Simulation summary

elementary carbon jump along O–Si⁴⁺–O in the amorphous SiO2 network (model A, around site 5, intertetrahedral Si–O–Si angles 119° and 156°); HSE06; formation energy referenced to the atom in crystalline Si: 3.92 eV; ΔE of the hop: 0.561 eV
Sb migrating along Ge-O-Sn (Ge and Sn each substituting for Si⁴⁺) in amorphous SiO2 (model A, across 18, Si-O-Si bond angle 132°); PET-MAD (a learned potential); formation energy referenced to the atom in crystalline Si: 1.17 eV; ΔE of the hop: -0.571 eV
Sb hopping along Si⁴⁺-O-Si⁴⁺ in amorphous SiO2, model A (across 14: Si-O-Si 130°); PET-MAD (a learned potential); formation energy referenced to the atom in crystalline Si: 3.08 eV; ΔE of the hop: -0.207 eV
S hopping along O-Si⁴⁺-O in amorphous SiO2 with an oxygen vacancy (around 126: Si-O-Si 162° and 131°) at +1.0% strain; PET-MAD (a learned potential); formation energy referenced to the atom in crystalline Si: 1.45 eV; ΔE of the hop: -1.10 eV
Si hopping along O-Si⁴⁺-O at a Si(110)/SiO2 interface, model A (around 1: Si-O-Si 125° and 138°) at -0.1% strain; PET-MAD (a learned potential); formation energy referenced to the atom in crystalline Si: 3.39 eV; ΔE of the hop: 0.965 eV
P diffusion step along Si³⁺-O-Si⁴⁺ linkage no. 5 (θ(Si-O-Si) = 132°) at the model C (110) Si/SiO2 interface; HSE06 (VASP, on relaxed structures); formation energy referenced to the atom in crystalline Si: 2.41 eV; ΔE of the hop: 0.223 eV
potassium hopping along O-Si⁴⁺-O at the -2.4%-strained Si(111)/SiO2 interface (model A, around site 1, Si-O-Si bond angles of 117° and 117°); HSE06 (VASP, on relaxed structures); formation energy referenced to the atom in crystalline Si: -6.84 eV; ΔE of the hop: 3.77 eV
Pb hopping along Si⁰-Sn(for Si²⁺)-O at a rough Si(001)/SiO2 interface (entry 7: Si-Si 2.40 Å, Si-O-Si 132°); PET-MAD (a learned potential); formation energy referenced to the atom in crystalline Si: 0.913 eV; ΔE of the hop: -1.54 eV
Ge hopping along Ge(for Si¹⁺)-O-Si³⁺ at a Si(110)/SiO2 interface, model G (across 28: Si-O-Si 150°) at -9.0% strain; PET-MAD (a learned potential); formation energy referenced to the atom in crystalline Si: 3.59 eV; ΔE of the hop: 1.80 eV
As jump between two O neighbors of Si⁴⁺ in Si(111)/SiO2 interface model A (site 8, Si-O-Si bond angles of 131° and 117°); HSE06 (VASP, on relaxed structures); formation energy referenced to the atom in crystalline Si: 3.78 eV; ΔE of the hop: -0.545 eV
O–Hf_Si–O hop of Si at Si(001)/SiO2 (model A, site 32, Hf at the Si⁴⁺ position, θ(Si–O–Si) = 167°, 165°) at strain ε = +0.7%; PET-MAD (a learned potential); formation energy referenced to the atom in crystalline Si: 3.08 eV; Em: 1.93 eV
lead moving along the O-Ge-O linkage formed by germanium substitution for Si⁴⁺ in model D of the interface between Si(110) and SiO2 (around site 32, Si-O-Si angles of 158° and 128°); HSE06 (VASP, on relaxed structures, force limit: 0.02); formation energy referenced to the atom in crystalline Si: 1.48 eV; Em: 0.226 eV